First-principles data

revTPSS predicts that an atomically thin sheet of monoclinic Zr2Se3S (space group Cm, No. 8) (layer count 2) (remark: doubtful) has an E_vac − E_CBM of 5.35 eV.

HSE06@PBE predicts that an atomically thin sheet of trigonal WSSe (space group P3m1, No. 156) (layer count 2) (remark: doubtful) has an E_vac − E_CBM of 4.36 eV.

DFT (LDA) gives the (11-20) facet of rhombohedral ScGaO3 (scandium gallium oxide) (space group R3c, No. 161) (5.2 Å slab) an E_vac − E_CBM of 3.89 eV.

HSE06@PBE gives an atomically thin sheet of 2H beta-GaSe (layer count 2) an E_vac − E_CBM of 3.62 eV. When GaSe (phase not stated) is measured, the electron affinity is 3.35 eV.

DFT-PBE predicts that the (100) facet of tetragonal GaAl2As3 (gallium aluminum arsenide) (space group I-4m2, No. 119) (6.0 Å slab) has an E_vac − E_CBM of 4.97 eV.

DFT (r2SCAN) predicts that the (10-10) surface of wurtzite HgS (space group P63mc) (3.7 Å film) has an E_vac − E_CBM of 4.48 eV.

HSE06@PBE gives the (100) monoclinic RbGeCl3 surface (space group P2_1/m, No. 11) (5.5 Å slab) an E_vac − E_CBM of 2.10 eV.

DFT (r2SCAN) gives the (11-20) trigonal MgCdSSe surface (space group P3m1, No. 156) (8.3 Å slab) an E_vac − E_CBM of 3.70 eV.

PBEsol+D3(BJ) predicts that the (11-20) facet of rhombohedral NaBiF4 (sodium bismuth fluoride) (space group R-3m, No. 166) (4.1 Å slab) has an E_vac − E_CBM of 2.50 eV.

RPBE gives the (0001) rhombohedral In2O3 surface (4.9 Å slab) an E_vac − E_CBM of 4.30 eV. Measurements on In2O3 (Ia-3) find an electron affinity of 4.45 eV.

HSE06@PBE gives an atomically thin sheet of trigonal WSeTe (space group P-3m1, No. 164) (thickness 1 layer) (remark: doubtful) an E_vac − E_CBM of 3.58 eV.

PBE+D3(BJ) gives an atomically thin sheet of monoclinic WMoS3Se (space group Cm, No. 8) (layer count 3) (remark: doubtful) an E_vac − E_CBM of 4.94 eV.

LAK predicts that the (0001) beta-Si3N4 surface (7.3 Å slab) has an E_vac − E_CBM of 3.60 eV. Experiment gives Si3N4 (amorphous) an electron affinity of 2 eV.

hybrid DFT (HSE06) gives a sheet of SbAsN2 an E_vac − E_CBM of 2.75 eV.

DFT-PBE gives the (010) facet of orthorhombic Ta2O5 (tantalum oxide) (space group Cmmm, No. 65) (19.5 Å slab) an E_vac − E_CBM of 4.73 eV. Measurements on Ta2O5 (phase not stated) find an electron affinity of 3.2 eV.

DFT-PBEsol predicts that the (001) monoclinic SiGe surface (space group C2/c, No. 15) (hydrogen-terminated film, 4.8 Å thick) has an E_vac − E_CBM of 3.08 eV.

HSE06@PBE gives the (110) facet of tetragonal ZnCl2 (zinc chloride) (space group I-42d, No. 122) (8.3 Å slab) an E_vac − E_CBM of 3.64 eV.

TPSS predicts that the (110) surface of zinc-blende InSb (space group F-43m) (7.0 Å film) has an E_vac − E_CBM of 4.32 eV. Measurements on it find an electron affinity of 4.59 eV (single crystal, (110) face, photoelectric threshold minus gap).

DFT (r2SCAN) predicts that the (11-20) surface of MgZnO2 (space group R3m) (4.9 Å film) has an E_vac − E_CBM of 3.24 eV.

PBE0@PBE predicts that the (100) facet of orthorhombic LiGaS2 (lithium gallium sulfide) (space group Pna2_1, No. 33) (9.8 Å slab) has an E_vac − E_CBM of 2.84 eV.

DFT-PBEsol gives Se(S) in a sheet of ZrS2 (zirconium sulfide) (1/24 substitution) an E_vac − E_CBM of 5.35 eV.

DFT-PBEsol predicts that the (10-10) surface of Sc2InN3 (space group P-3m1) (5.6 Å film) has an E_vac − E_CBM of 3.47 eV.

revPBE predicts that a (001)-cut slab of PbSe (lead selenide) (ca. 9 Å thick) has an E_vac − E_CBM of 3.51 eV.

DFT (r2SCAN) gives an atomically thin sheet of rhombohedral Ga2TeSe (space group R3m, No. 160) (thickness 1 layer) (remark: doubtful) an E_vac − E_CBM of 3.64 eV.